DFT results

Formula; Space group; System; Theory; Remark; Result
HfO2:Pb (Pca2₁, 6.25% cation-site substitution, 3.12% of O sites vacant for charge balance); -; stress-free, one quasi-random Hf30Pb2O62 cell, uniform polarization reversal through the tetragonal structure; HSE06 on r²SCAN+rVV10 geometries; "not checked against measurements; the tetragonal structure is distorted"; polarization switching barrier 86.5 meV per formula unit
wurtzite AlN; -; Al-site P (P_Al), charge -3, spin 1/2, about C1 symmetry, nucleus: N with 3 Al at 1.79 to 1.80 Å, 2.65 Å from the atom with the most spin; DD-PBE0 on HSE06 geometries; this charge is never the stable one; "isotropic part of the nitrogen-14 hyperfine tensor 33.5 MHz; axial part b of the ¹⁴N hyperfine interaction (A∥ = a_iso + 2b) 6.77 MHz; ¹⁴N NQCC 0.20 MHz; Voronoi spin population of the atom 0.139 electrons"
amorphous SiO2 with 4.1 OH/nm²; -; inhibitor layer of (diethylamino)trimethylsilane (bound by SiMe3(NEt2) + H* → SiC3H9* + C4H11N), 1.45 nm² cell; r²SCAN+rVV10; "this method missed its lab check on layers' densities and losses; one patch of a glass that a learned potential made; the slab has a lower form"; θ_sat, until sites run out or further molecules gain over 0.5 eV less than the first 2.8 molecules per nm²
gas-phase electron-impact dissociative ionization e + CHF2CF2CHF2 → CHF2CFCHF2⁺ + F + 2e; -; parent molecule: 1,1,2,2,3,3-hexafluoropropane; PBE0-D3(BJ)//ωB97X-D3(BJ); -; reaction threshold energy from thermochemistry at 0 K 14.27 eV
(375)-oriented cubic TiN surface; Fm-3m; unreconstructed, vicinal to N-ended (111), second lowest-energy edge termination in PBEsol at midway chemical potentials, whose least coordinated atom is N with 2 neighbours, stoichiometric; r²SCAN+rVV10 on rescaled PBEsol geometries; "not checked against measurements; a single point with large forces left, so relaxing it would change the energy; may include a rearrangement that the flat terrace's cell can't make"; surface energy (chemical potentials midway between the pure elements' limits) 3.79 J/m²
hexagonal La2O3; P-3m1; La-site Ag (Ag_La); HSE06 hybrid DFT; -; "nearest-neighbor Ag-O distance (charge state -4) 2.86 Å; magnitude of the Ag displacement from its lattice site for defect charge -4 0.57 Å"
CH3C(CH2)CH3 surface species on an MoSi2(112) slab (tetragonal, Si-terminated); -; -; rev-vdW-DF2; -; "change in zero-point vibrational energy (ZPVE) upon adsorption 0.04 eV; net QTAIM charge on the adsorbate -1.14 e; work function shift on adsorption at 1 adsorbate per 1.24 nm² -0.27 eV; ω_max of the adsorbate (harmonic) 2997 cm-1"
L12 Al3Zr(111) with a flat, clean surface; -; primitive surface cell; r2SCAN meta-GGA; not checked against measurements; fraction of electrons undergoing interband reflection 0.23
gas-phase dissociative ionization e⁻ + Al(EtCp) → Al⁺ + EtCp + 2 e⁻; -; -; PBE0-D3(BJ)//ωB97X-D3(BJ); not checked against measurements; reaction threshold energy from thermochemistry at 0 K 9.97 eV
gaseous N(OH); -; name: hydroxonitrogen; ωB97M-V//ωB97X-D3(BJ); "not checked against measurements; more diffuse functions might bind the anion more; the ion is at best metastable"; "adiabatic EA -0.17 eV; vertical electron detachment energy of the anion 0.06 eV"
AlN (wurtzite), Ca content 8.33% and Ti content 8.33% of cation sites; -; (0001) film at -2% biaxial strain, one quasi-random Al40Ca4Ti4N48 cell; r²SCAN+rVV10; -; "Al effective coordination number 3.9; mean bond length around Al 1.879 Å; Ca effective coordination number 4.0; mean bond length around Ca 2.220 Å; Ti effective coordination number 4.0; mean bond length around Ti 1.922 Å"
gas-phase dissociative ionization e⁻ + ZnMe2(OMe2) → ZnMe(OMe2) + CH3⁺ + 2 e⁻; -; -; PBE0-D3(BJ)//ωB97X-D3(BJ); not checked against measurements; reaction threshold energy from thermochemistry at 0 K 13.08 eV
substrate-free ZrO2 film with a thickness of 8 cation layers, cut parallel to the (101) plane of the polar Pca21 crystal; -; polar axis c, with 1 × (Cl⁻ added on the positive face and H⁺ added on the negative face) per 37 Å² cell; r²SCAN+rVV10; not checked against measurements; "mid-film polar off-centering as a proportion of bulk, measured along the bulk off-centering direction 109 %; mid-film cation–anion polar displacement (in-plane magnitude) 0.218 Å; cation off-centring towards the positive face, measured relative to the anions at the film centre 0.229 Å"
pristine (110) facet of W; -; ordered monolayer of the thiol C11H24S (R-SH → RS* + ½ H2, R = undecyl), 3.54 molecules per nm², 1 per cell; r²SCAN+rVV10 on rev-vdW-DF2 geometries; not checked against measurements; "monolayer formation energy per molecule from the uncoated substrate and the vapor (negative values favorable) -3.48 eV; Φ_bare 5.01 eV"
fragmentation of gaseous BF2(NH3)⁺ to BF(NH3)⁺ and a neutral F atom; -; -; ωB97M-V//ωB97X-D3(BJ); "not checked against measurements; a structure keeps a stray imaginary mode"; energy change on dissociation at 0 K 7.40 eV
amorphous In-Zn oxide (In:Zn = 2:1); -; "Zn atom (bonded to 4 O; 3.74 Å from the defect) at an O vacancy (charge 0; the missing O was bonded to 3 In; nearest metals In at 1.6 Å, In at 2.0 Å, In at 2.3 Å, In at 3.6 Å and In at 3.6 Å)"; r2SCAN meta-GGA; "not checked against measurements; a learned potential made the glass; it may ionize in a larger cell; with the core hole its sign may differ"; "Zn 1s binding energy shift without final-state effects, relative to the Zn average in the defect-free film 0.06 eV; initial-state chemical shift of the Zn 1s XPS binding energy from the same atom's defect-free value -0.05 eV"
shorted TiC/BaTiO3/TiC ferroelectric capacitor (tetragonal P4mm film, all layers (001)-oriented); -; 17 cation planes thick, ending in TiO2, rock-salt TiC strained to fit the film, abrupt single-domain model, at the interface that the polarization points away from; r²SCAN+rVV10; "not checked against measurements; the electrode is strained by up to 8.2%"; "film–electrode spacing, measured from the outermost cations to the first electrode plane 2.24 Å; Δz_buckling (first electrode layer) 0.20 Å; total Bader charge in the interface-side half of the electrode slab 1.81 e/nm²; average atoms-in-molecules (AIM) charge q(O) of the film's outermost oxygen -1.27 e; maximum protrusion of film oxygen beyond the film's outermost cations 0.12 Å"
Janus WSSe (Se-W-S from bottom to top) on monolayer MoSe2 with AbA BaB stacking; -; sites lettered from the bottom, anions in capitals, strained to a common lattice; DFT-LDA; not checked against measurements; "absolute VBM position (referenced to the vacuum above) -5.877 eV; conduction band edge Ec relative to the vacuum level on the upper side -4.754 eV"
unpassivated surface of amorphous InGaZnO4; -; etch step COF2(g) → COF (on 1 Ga and 1 O) + F (on 2 Zn) (COF2 breaking its C-F bond), 1.16 nm² cell; HSE06-D3(BJ)//r²SCAN+rVV10; one patch of a glass that a learned potential made; "calculated HOMO–LUMO gap of the thin slab before the step, including surface states 2.99 eV; E_HOMO − E_vac of the slab before reaction -8.03 eV; vacuum-aligned LUMO level of the starting slab -5.04 eV; calculated E_gap (thin slab, incl. surface states, products adsorbed) 2.74 eV"
cyclo[C(CH(CH3)2)CHCHC(CH3)(O)CHCH](ads) → cyclo[C(C(CH3)2)CHCHC(CH3)(O)CHCH](ads) + H(ads) on Ru(10-11); -; -; harmonic transition-state theory on r²SCAN+rVV10//rev-vdW-DF2; the same calculation in rev-vdW-DF2 missed its lab check on barriers; "log10 of the forward rate constant in s⁻¹ at 200 °C 12.5; log10 of the forward rate constant in s⁻¹ at 300 °C 12.5; log10 of the forward rate constant in s⁻¹ at 400 °C 12.5; log10 of the site-normalized backward rate constant in s⁻¹ at unit coverages, 300 °C 6.6"
monoclinic Al8Mo3; C2/m; native Al interstitial (Al_i), cell with β = 101°; LAK + defect scattering theory; "not checked against measurements; only the initial slope, as a whole at.% may add far less; may not be converged with the cell's size; a host atom left its site as it relaxed; another form has nearly the same energy"; isotropic average of the dilute-limit defect resistivity per at.% 22000 μΩ cm per at.%
ZnO (wurtzite), Na content 8.33% and In content 8.33% of cation sites; -; stress-free, one quasi-random Zn40Na4In4O48 cell; HSE06 hybrid DFT; not checked against measurements; c-axis longitudinal acoustic velocity with piezoelectric stiffening 5.92 km/s
cubic CoSi2; Fm-3m; suspended (111)-oriented film, 1.23 nm in thickness,, 12 atomic layers, both faces Si-terminated and cut 0.77 Å above the next Co layer, with 8.2 Cl atoms/nm² adsorbed in an ordered layer on the top face; r2SCAN meta-GGA; -; electronic density of states D(EF) per atom of the conducting material 0.386 states/(eV atom)
gaseous MoO(acac); -; name: (acetylacetonato)oxomolybdenum; binary-encounter-Bethe (BEB) theory on Hartree-Fock orbitals with an ωB97M-V threshold; "not checked against measurements; Hartree-Fock's electronic state may differ from DFT's; a ground state's spin is unsure"; "σ_max (total electron-impact ionization) 19.5 Å²; electron kinetic energy at the ionisation cross-section peak (E_peak) 84 eV"